First-principles data

[r²SCAN] W_Ga with added H near the a-HfO2/a-InGa3Zn2O8 interface, z = 1.5 Å into amorphous InGa3Zn2O8, with z = 0 at interface 1 (remark: one site in one model; this method missed its lab check): O-H bond length (charge state +4) = 0.979 Å, harmonic O-H stretch wavenumber (charge state +4) = 3441 cm-1, anharmonic O-H stretch wavenumber (charge state +4) = 3164 cm-1, harmonic O-D stretch wavenumber (charge state +4) = 2505 cm-1, anharmonic O-D stretch wavenumber (charge state +4) = 2359 cm-1
[r²SCAN] V_O + 2 H near the a-SiO2/a-InGaZnO4 interface, z = 0.3 Å into amorphous SiO2, with z = 0 at interface 1 (remark: one site in one model; the passivant doesn't stay bonded at the defect; its depth differs with its charge; this method missed its lab check): O-H bond length (charge state +4) = 0.983 Å, harmonic O-H stretch wavenumber (charge state +4) = 3353 cm-1, anharmonic O-H stretch wavenumber (charge state +4) = 3053 cm-1, harmonic O-D stretch wavenumber (charge state +4) = 2441 cm-1, anharmonic O-D stretch wavenumber (charge state +4) = 2283 cm-1